Calculated properties

HSE06 on r2SCAN geometries predicts that an O atom (bonded to 3 In and 1 Zn; 3.15 Å from the defect) at interstitial H (charge -1; as a hydroxyl; nearest metals Ga at 2.4 Å, In at 2.5 Å, In at 2.7 Å, In at 2.9 Å and In at 3.1 Å) in amorphous InGaZnO4 (remark: such values missed their lab check; a learned potential made the glass; metals trap two of the electrons, and in HSE06 such forms are almost never as stable as charge +1; includes a lasting rearrangement of the glass) has a ¹⁷O quadrupole coupling constant (C_Q) of -1.79 MHz.